First-principles data

We ran harmonic transition-state theory on RPBE//rev-vdW-DF2 on the reaction Pt(CH2)(CH3)2(Cp)* → Pt(CH3)2(Cp)* + CH2* on Si-terminated PtSi(011) (axes b < a < c) and found that its lg(k$_{fwd}$/s⁻¹) at 200 °C is 2.0, its lg(k$_{fwd}$/s⁻¹) at 300 °C is 4.0, its lg(k$_{fwd}$/s⁻¹) at 400 °C is 5.5 and its log10(k$_{rev}$/s⁻¹) at 300 °C, per site at unit coverages is 6.6.

When wz-AlN:Mg,Hf with 8.33% Mg and 8.33% Hf as percentages of all cation sites ((0001)-oriented film at -1% biaxial strain, single Al$_{40}$Mg$_4$Hf$_4$N$_{48}$ special quasirandom structure, monodomain) is calculated with r²SCAN+rVV10 (remark: not checked against measurements), the piezoelectric constant e$_{33}$ is 1.68 C/m², the piezoelectric constant e$_{31}$ is -0.71 C/m², the piezoelectric constant e$_{15}$ is -0.38 C/m² and the effective e$_{31}$ of a clamped film is -1.31 C/m².

We ran ωB97M-V//ωB97X-D3(BJ) on gaseous WCl5(SMe2) (name: pentachloro(dimethyl sulfide)tungsten) (remark: not checked against measurements; far from the other functionals) and found that its vertical ionization energy is 8.41 eV, its adiabatic ionisation energy is 8.19 eV, its adiabatic electron affinity is 3.43 eV and its negative-ion vertical detachment energy is 3.66 eV.

We ran r²SCAN on N on As's site next to Si on As's site in zinc-blende GaAs [F-43m] (charge -1) (remark: such values missed their lab check, which had only other elements; one k-point can split like atoms by about 0.3 eV) and found that its Ga 2p XPS binding energy shift from the pristine host (initial-state approximation, one atom 1.1 Å away from the defect center) is -0.20 eV, its Ga 2p ΔBE (initial state, defective minus perfect crystal, 2-atom average at 2.8 Å from the defect center) is 0.23 eV, its Ga 2p ΔBE (initial state, defective minus perfect crystal, 2-atom average at 3.1 Å from the defect center) is -0.74 eV, its Ga 2p XPS binding energy shift from the pristine host (initial-state approximation, one atom 3.8 Å away from the defect center) is 0.24 eV, its initial-state Ga 2p ΔBE referenced to the defect-free host (1 atom, distance to defect center 4.2 Å, algebraic minimum over 2 nonequivalent sites at that distance) is -0.58 eV and its initial-state ΔE$_B$(Ga 2p) w.r.t. perfect crystal (one atom at r = 4.2 Å from defect center, higher-valued of 2 site types at this r) is -0.29 eV.